First-principles data

low-density amorphous InGaZnO₄ (4.75 g/cm³), In atom (bonded to 6 O at 2.08 to 2.32 Å), defect-free, melt-quenched sample 8 by HSE06 on r2SCAN geometries (remark: such values missed their lab check, which had only other elements; a learned potential made the glass) => QCC C_Q for In-115 183 MHz